Calculated properties

When Bi at the Σ3 (110) twist grain boundary in bcc Mo (one solute atom per 0.84 nm²) is calculated with r²SCAN (remark: this method missed its lab check), the E_seg,min (from a bulk Mo substitutional site, negative if bound) is -0.32 eV.